First-principles data

ilmenite-type manganese metastannate in R-3 / Boltzmann equation in r²SCAN+U / proportion of κ_lat due to intermode phonon tunnelling at 300 K (Boltzmann transport, r²SCAN+U) 3.60 % / r2SCAN+U average phonon linewidth-to-frequency ratio at 300 K 1.9 %
copper(II) chromate in P-1 / Boltzmann equation in r²SCAN+U / proportion of κ_lat due to intermode phonon tunnelling at 300 K (Boltzmann transport, r²SCAN+U) 6.26 % / r2SCAN+U average phonon linewidth-to-frequency ratio at 300 K 2.3 %
VOCl in Pmmn / Boltzmann equation in r²SCAN+U+rVV10 / proportion of κ_lat due to intermode phonon tunnelling at 300 K (Boltzmann transport, r²SCAN+U) 0.97 % / average phonon linewidth-to-frequency ratio at 300 K from r2SCAN+U+vdW 1.3 %
BaSr2Y2Cu2PtO10 in Cm / Boltzmann equation in r²SCAN+U / proportion of κ_lat due to intermode phonon tunnelling at 300 K (Boltzmann transport, r²SCAN+U) 21.75 % / mean fractional linewidth ⟨Γ/ω⟩ at T = 300 K from the r2SCAN+U phonon Boltzmann equation 3.39 %
Li4NiSb2O8 in P21/c / Boltzmann equation in r²SCAN+U / proportion of κ_lat due to intermode phonon tunnelling at 300 K (Boltzmann transport, r²SCAN+U) 18.00 % / r2SCAN+U average phonon linewidth-to-frequency ratio at 300 K 2.4 %
nickel metavanadate in C2/c / Boltzmann equation in r²SCAN+U / proportion of κ_lat due to intermode phonon tunnelling at 300 K (Boltzmann transport, r²SCAN+U) 15.87 % / mean fractional linewidth ⟨Γ/ω⟩ at T = 300 K from the r2SCAN+U phonon Boltzmann equation 2.96 %
BiMg2MnO6 in P1 / Boltzmann equation in r²SCAN+U / proportion of κ_lat due to intermode phonon tunnelling at 300 K (Boltzmann transport, r²SCAN+U) 4.00 % / r2SCAN+U average phonon linewidth-to-frequency ratio at 300 K 1.4 %
BiFe(BO3)2 in R-3 / Boltzmann equation in r²SCAN+U / proportion of κ_lat due to intermode phonon tunnelling at 300 K (Boltzmann transport, r²SCAN+U) 9.07 % / r2SCAN+U average phonon linewidth-to-frequency ratio at 300 K 2.4 %